DFT results

r2SCAN+rVV10 run on isolated V atom on a suspended pristine 1H-WS2 monolayer, adsorbed state, relaxed (remark: this method missed its lab check) finished: distance of the atom from the monolayer mid-plane = 2.87 Å
rev-vdW-DF2 run on one V atom on free-standing pristine monolayer 1H-NbS2, where it lands (remark: the same calculation in r2SCAN+rVV10 missed its lab check) finished: distance of the atom from the monolayer mid-plane = 2.10 Å
r2SCAN+rVV10 run on single Li atom on freestanding monolayer h-BN with a divacancy, adsorbed state, relaxed (remark: this method missed its lab check) finished: distance of the atom from the monolayer mid-plane = 1.12 Å
r2SCAN+rVV10 run on single Pt atom on suspended 1H-MoS2 monolayer with a nearest opposite-face pair of S vacancies at 6% biaxial tension, TS for passing through the sheet finished: distance of the atom from the monolayer mid-plane = 0.47 Å, net Bader charge of Pt = -0.81 e, minimum Pt–Mo separation = 2.40 Å, energy required to deform the sheet = 0.62 eV
r2SCAN+rVV10 run on one Ti atom on suspended single-layer 1H-WS2 with two adjacent S2 double vacancies, each an empty column, TS for passing through the sheet finished: distance of the atom from the monolayer mid-plane = 0.61 Å, net Bader charge of Ti = 1.33 e, Ti magnetic moment (Hirshfeld) = 0.42 Bohr magnetons, spin moment of the whole cell (N↑ − N↓) = 2 Bohr magnetons, minimum Ti–S separation = 2.45 Å, minimum Ti–W separation = 2.49 Å
r2SCAN+rVV10 run on isolated Al atom on suspended pristine single-layer h-BN, adsorbed state, relaxed (remark: this method missed its lab check) finished: distance of the atom from the monolayer mid-plane = 2.70 Å
r2SCAN+rVV10 run on one V atom on free-standing graphene with a six-atom hole (one ring) whose 6 rim atoms are replaced by O, at its deepest site finished: distance of the atom from the monolayer mid-plane = 0.26 Å, net Bader charge of V = 1.68 e, V magnetic moment (Hirshfeld) = 1.12 Bohr magnetons, spin moment of the whole cell (N↑ − N↓) = 1 Bohr magnetons, minimum V–O separation = 1.80 Å, minimum V–C separation = 1.91 Å
r2SCAN+rVV10 run on 1T-ZrS2 monolayer, free-standing, with adjacent upper-face and lower-face S vacancies at minimum separation and one Sn atom, adsorbed state, relaxed (remark: this method missed its lab check) finished: distance of the atom from the monolayer mid-plane = 2.62 Å
r2SCAN+rVV10 run on one Ni atom on free-standing monolayer 1H-WSe2 with two Se vacancies, one in each face and as close as they can be, where it lands (remark: this method missed its lab check) finished: distance of the atom from the monolayer mid-plane = 1.80 Å
r2SCAN+rVV10 run on one Nb atom on free-standing monolayer h-BN with a four-atom hole (one B and its three neighbours), where it lands (remark: this method missed its lab check) finished: distance of the atom from the monolayer mid-plane = 0.00 Å
r2SCAN+rVV10 run on single Ta atom on freestanding monolayer h-BN with a divacancy, adsorbed state, relaxed (remark: this method missed its lab check) finished: distance of the atom from the monolayer mid-plane = 1.05 Å
r2SCAN+rVV10 run on one Au atom on suspended single-layer 1H-WS2 with two adjacent S2 double vacancies, each an empty column, adsorbed state, relaxed (remark: this method missed its lab check) finished: distance of the atom from the monolayer mid-plane = 2.08 Å
r2SCAN+rVV10 run on single B atom on freestanding pristine 1L h-BN, as landed finished: guest–midplane distance = 1.65 Å, net Bader charge of boron = 0.33 e, magnetic moment in the PAW sphere of B = 0.31 μB, shortest distance between the guest B and the N atoms of the sheet = 1.60 Å, shortest distance from the guest B to the sheet's B = 1.79 Å, maximum displacement d_max of any atom in the sheet = 0.54 Å
r2SCAN+rVV10 run on Pt single atom + V_Te(top) + V_Te(bottom), same column, in free-standing 1H-MoTe2 monolayer, at the site of strongest binding finished: distance of the atom from the monolayer mid-plane = 0.00 Å, net Bader charge of Pt = -0.83 e, Pt magnetic moment (Hirshfeld) = 0.00 Bohr magnetons, spin moment of the whole cell (N↑ − N↓) = 0 Bohr magnetons, minimum Pt–Mo separation = 2.40 Å
r2SCAN+rVV10 run on Ag single atom on suspended monolayer h-BN containing a four-atom vacancy cluster (B + 3 nearest neighbours), TS for passing through the sheet finished: distance of the atom from the monolayer mid-plane = 0.72 Å, net Bader charge of Ag = -0.01 e, Ag magnetic moment (Hirshfeld) = 0.36 Bohr magnetons, spin moment of the whole cell (N↑ − N↓) = 1 Bohr magnetons, minimum Ag–B separation = 2.32 Å, energy required to deform the sheet = 0.46 eV
rev-vdW-DF2 run on one Mo atom on free-standing pristine monolayer 1H-TaS2, where it lands (remark: the same calculation in r2SCAN+rVV10 missed its lab check) finished: distance of the atom from the monolayer mid-plane = 2.07 Å
r2SCAN+rVV10 run on one Pt atom on free-standing pristine graphene, at 6% biaxial tension, at the transition state for passing through finished: distance of the atom from the monolayer mid-plane = 1.18 Å, net Bader charge of Pt = 0.36 e, Pt magnetic moment (Hirshfeld) = 0.00 Bohr magnetons, spin moment of the whole cell (N↑ − N↓) = 0 Bohr magnetons, minimum Pt–C separation = 1.94 Å, energy required to deform the sheet = 7.11 eV
r2SCAN+rVV10 run on one Sr atom on suspended graphene with a tetravacancy of one C and its three nearest neighbours, mono-H-terminated at all 6 rim atoms, TS for passing through the sheet finished: distance of the atom from the monolayer mid-plane = 0.01 Å, net Bader charge of Sr = 1.53 e, Sr magnetic moment (Hirshfeld) = 0.00 Bohr magnetons, spin moment of the whole cell (N↑ − N↓) = 0 Bohr magnetons, minimum Sr–H separation = 2.15 Å, minimum Sr–C separation = 2.54 Å
r2SCAN+rVV10 run on one Se atom on free-standing monolayer h-BN with a divacancy, at the saddle point for passage through the sheet (remark: bonds of the sheet break open) finished: guest–midplane distance = 0.00 Å, net Bader charge of selenium = -0.15 e, magnetic moment in the PAW sphere of Se = 0.00 μB, shortest distance between the guest Se and the B atoms of the sheet = 1.95 Å, shortest distance between the guest Se and the N atoms of the sheet = 2.02 Å, maximum displacement d_max of any atom in the sheet = 0.61 Å
r2SCAN+rVV10 run on single Ar atom interacting with a perfect free-standing monolayer of 1H-MoSe2, physically adsorbed finished: guest–midplane distance = 5.01 Å, net Bader charge of argon = -0.01 e, shortest distance between the guest Ar and the Se atoms of the sheet = 3.85 Å, maximum displacement d_max of any atom in the sheet = 0.00 Å, magnetic moment from the integrated net spin density = 0.00 Bohr magnetons
r2SCAN+rVV10 run on one Sb atom on free-standing monolayer h-BN with a four-atom hole (one B and its three neighbours), at the transition state for passing through finished: distance of the atom from the monolayer mid-plane = 0.06 Å, net Bader charge of Sb = -0.11 e, Sb magnetic moment (Hirshfeld) = 0.07 Bohr magnetons, spin moment of the whole cell (N↑ − N↓) = 1 Bohr magnetons, minimum Sb–B separation = 2.17 Å, energy required to deform the sheet = 5.67 eV
r2SCAN+rVV10 run on In adatom on suspended graphene with a double vacancy in which 4 of the edge carbons are substituted by N, adsorbed state, relaxed (remark: this method missed its lab check) finished: distance of the atom from the monolayer mid-plane = 1.36 Å
r2SCAN+rVV10 run on Ga adatom on free-standing graphene with a tetravacancy (one C and its three nearest neighbours removed), TS for passing through the sheet finished: distance of the atom from the monolayer mid-plane = 0.23 Å, net Bader charge of Ga = 1.19 e, minimum Ga–C separation = 1.84 Å, energy required to deform the sheet = 2.83 eV
r2SCAN+rVV10 run on Nb single atom + V_Se(top) + V_Se(bottom), same column, in free-standing 1H-WSe2 monolayer, adsorbed state, relaxed (remark: this method missed its lab check) finished: distance of the atom from the monolayer mid-plane = 1.82 Å